Computed values

formula, space group, case, functional, remark, result
orthorhombic Ir-Ga-Al compound IrGaAl₂, #63, same cell size and shape as CoGaAl₂, r2SCAN+rVV10, -, electronic density of states near the Fermi level (within about 0.2 eV) 0.262 states/eV per atom
ZrNb2WP4, Pmm2, -, DFT (PBEsol), -, "electronic density of states near the Fermi level (within about 0.2 eV) 0.373 states/eV per atom; G_VRH 110.9 GPa; Young's modulus (Voigt–Reuss–Hill average) 280.5 GPa; ν_VRH 0.264; polycrystalline longitudinal elastic wave velocity vl 6.708 km s⁻¹; speed of sound (shear waves, polycrystal) 3.796 km s⁻¹"
orthorhombic Y-Pt-In compound Y₂Pt₂In, #71, -, r2SCAN meta-GGA, -, electronic density of states near the Fermi level (within about 0.2 eV) 0.522 states/eV per atom; free-carrier plasma energy averaged over all directions 4.172 eV; direction-averaged ρλ 16.39 10⁻¹⁶ Ω m²
rhombohedral V-Mo compound V₄Mo, #166, under an applied pressure of 12 GPa, DFT-LDA, -, electronic density of states near the Fermi level (within about 0.2 eV) 1.200 states/eV per atom
tetragonal erbium iridium silicide (ErIrSi₃), #107, -, DFT (PBEsol), -, electronic density of states near the Fermi level (within about 0.2 eV) 1.606 states/eV per atom; degree of spin polarisation around EF -84.23 %; largest single-site spin moment (m_max) 2.495 Bohr magnetons
orthorhombic La-Sc-Ni-Al compound LaScNi₂Al₄, #38, -, WC, -, electronic density of states near the Fermi level (within about 0.2 eV) 0.632 states/eV per atom
tetragonal Ta-Fe-Rh compound TaFeRh₂, #123, same cell size and shape as TaRuRh₂, PBEsol+SOC, -, electronic density of states near the Fermi level (within about 0.2 eV) 0.949 states/eV per atom; largest single-site spin moment (m_max) 1.990 Bohr magnetons; largest orbital moment magnitude on any atom 0.083 Bohr magnetons
cubic Zr-Rh-Cu-Sn compound ZrRhCuSn, #216, -, DFT (PBEsol), -, electronic density of states near the Fermi level (within about 0.2 eV) 0.311 states/eV per atom; mean Fermi speed 2.572 10⁵ m/s; G_VRH 29.48 GPa; Young's modulus (Voigt–Reuss–Hill average) 83.47 GPa; elastic stiffness c11 174.2 GPa; elastic stiffness c12 160.0 GPa
hexagonal gold aluminum silicide (AuAl₆Si₂), #189, -, MS-B86bl, doubtful, electronic density of states near the Fermi level (within about 0.2 eV) 0.335 states/eV per atom
tetragonal V-Ru-Zn compound VRu₂Zn, #123, -, DFT (PBEsol), -, electronic density of states near the Fermi level (within about 0.2 eV) 0.684 states/eV per atom; mean Fermi speed 3.508 10⁵ m/s; G_VRH 92.10 GPa; Young's modulus (Voigt–Reuss–Hill average) 245.3 GPa; elastic stiffness c11 370.8 GPa; elastic stiffness c12 187.7 GPa
FeB-type HfSi, #62, under biaxial strain of +0.5% in the (100) plane, HSE12s, -, electronic density of states near the Fermi level (within about 0.2 eV) 0.179 states/eV per atom; strain energy 0.829 meV per atom; mean in-plane stress σ∥ (positive = tensile) 1.498 GPa
monoclinic Rh-Pt-Ga compound Rh₃PtGa₂, #10, under biaxial strain of +1% in the (001) plane, DFT (PBEsol), -, electronic density of states near the Fermi level (within about 0.2 eV) 0.701 states/eV per atom; strain energy 3.281 meV per atom; mean in-plane stress σ∥ (positive = tensile) 3.673 GPa
trigonal Sc-Ga-Al compound ScGa₃Al₂, #164, -, r2SCAN-L, -, electronic density of states near the Fermi level (within about 0.2 eV) 0.235 states/eV per atom
tetragonal Y-Sc-Hf compound YScHf, #107, -, r2SCAN meta-GGA, -, electronic density of states near the Fermi level (within about 0.2 eV) 1.551 states/eV per atom; mean Fermi speed 2.095 10⁵ m/s; free-carrier plasma energy averaged over all directions 2.977 eV; unscreened plasma energy in the basal plane 3.337 eV; Drude plasma energy ħω_p along the c axis 2.077 eV; direction-averaged ρλ 13.43 10⁻¹⁶ Ω m²
tetragonal Ru-Al compound RuAl₃, #129, -, HSE06 hybrid DFT, "doubtful: differences from other cells or methods may come from unequal k-meshes, smearings or other settings", electronic density of states near the Fermi level (within about 0.2 eV) 0.451 states/eV per atom
Sc3As2, R-3m, -, HISS, -, electronic density of states near the Fermi level (within about 0.2 eV) 0.601 states/eV per atom